According to r2SCAN meta-GGA, orthorhombic BaNi<sub>2</sub>Si [No. 59] has an electronic DOS at the Fermi energy of 0.41 per eV per atom.

According to r2SCAN+rVV10, rhombohedral Cs<sub>6</sub>PaO<sub>6</sub> [No. 148] has an average Cs Bader charge of 0.79 e, an average Pa Bader charge of 2.85 e and an average O Bader charge of -1.27 e.